{"formula": "B2 FeCo", "sg": "Pm-3m, no. 221", "case": "(110) surface plane, 8.0 Å slab", "xc": "PBE", "work function Φ [eV]": 4.83}
{"formula": "PdCu3As2", "sg": "P-4m2, no. 115", "case": "(001) surface plane, 5.9 Å slab", "xc": "LDA", "work function Φ [eV]": 5.09}
{"formula": "CrAs", "case": "(010) film, about 7 Å thick, with P for the outermost As", "xc": "PBE", "work function Φ [eV]": 4.60}
{"formula": "ordered Al0.5In0.5", "sg": "P4/mmm, no. 123", "case": "(101) surface plane, 12.9 Å slab", "xc": "PBE", "work function Φ [eV]": 3.95}
{"formula": "NiFe", "sg": "C2/m, no. 12", "case": "(001) surface plane, 8.5 Å slab", "xc": "PBEsol", "work function Φ [eV]": 4.25}
{"formula": "YTaC2", "sg": "R-3m", "case": "(11-20) surface, 4.9 Å film", "xc": "LDA", "work function Φ [eV]": 3.79}
{"formula": "CoNiB2", "sg": "Amm2, no. 38", "case": "(010) surface plane, 5.8 Å slab", "xc": "LDA", "work function Φ [eV]": 5.10}
{"formula": "rock-salt YBi", "sg": "Fm-3m, no. 225", "case": "(001) surface plane, 15.8 Å slab", "xc": "PBE", "work function Φ [eV]": 4.01}
{"formula": "Ta2CN", "sg": "P3m1, no. 156", "case": "(11-20) surface plane, 9.7 Å slab", "xc": "PBEsol", "work function Φ [eV]": 4.00}
{"formula": "B19 Mg0.5Cd0.5", "case": "(110) surface plane, 5.5 Å slab", "xc": "PBE", "work function Φ [eV]": 4.05}
{"formula": "IrCuAl2", "case": "(110) thin film, ~8 Å thick, outermost Al replaced by Ti", "xc": "PBE", "work function Φ [eV]": 4.20}
{"formula": "VAg3", "sg": "Pm-3m, no. 221", "case": "(111) surface plane, 9.5 Å slab", "xc": "PBE", "work function Φ [eV]": 4.34}
{"formula": "ordered CoGe0.5Si0.5", "sg": "P21, no. 4", "case": "(100) surface plane, 4.5 Å slab", "xc": "PBE", "work function Φ [eV]": 4.54}
{"formula": "Mo2Fe", "sg": "Fmmm, no. 69", "case": "(001) surface plane, 6.4 Å slab", "xc": "PBE", "work function Φ [eV]": 4.97}
{"formula": "rutile VO2", "case": "(001) surface plane, 4.1 Å slab", "xc": "WC", "work function Φ [eV]": 4.47, "experiment": "VO2 (P21/c): work function 4.81 eV"}
{"formula": "MnP-type PtGe", "sg": "Pnma, no. 62", "case": "(100) surface plane, 8.6 Å slab", "xc": "PBE", "work function Φ [eV]": 4.87}
{"formula": "ordered PtSe1.75Te0.25", "case": "selenium-site phosphorus (P_Se) (site 4 of 7) in a sheet, 1-in-14 replacement", "xc": "PBEsol", "work function Φ [eV]": 5.04}
{"formula": "B20 MnSi", "case": "(001) surface plane, 4.5 Å slab", "xc": "WC", "work function Φ [eV]": 4.45}
{"formula": "WMo", "sg": "Cmmm", "case": "(100) surface, 7.8 Å film", "xc": "PBEsol", "work function Φ [eV]": 4.15}
{"formula": "NiCu", "sg": "C2/m, no. 12", "case": "(110) surface plane, 9.5 Å slab", "xc": "WC", "work function Φ [eV]": 4.33}
{"formula": "hcp Ag", "case": "(0001) surface plane, 4.8 Å slab", "xc": "PBE", "work function Φ [eV]": 4.41, "experiment": "Ag (phase not stated): work function 4.26 eV (polycrystal, not well substantiated, photoelectric)"}
{"formula": "TaNiSi2", "sg": "Pmn21, no. 31", "case": "(100) surface plane, 8.2 Å slab", "xc": "PBE", "work function Φ [eV]": 4.41}
{"formula": "Nb2SnPtS8", "case": "free-standing 2D crystal", "xc": "RPBE", "work function Φ [eV]": 5.43}
{"formula": "WSi2", "case": "(001) film, about 12 Å thick, with Ge for the outermost Si", "xc": "PW91", "work function Φ [eV]": 4.55}